Computed values

According to GGA-PBEsol, CsRbMgSe2 (I-4m2) has a lowest zone-center optical phonon frequency (negative if imaginary) of -69.87 1/cm, a threshold energy for strong absorption (10 per micrometer) of 2.361 eV, a reflectance (589 nm) of 22.08 %, a refractive index at 589 nm of 2.742, a 589 nm extinction coefficient of 0.269 and a refractive index at 193 nm of 1.337.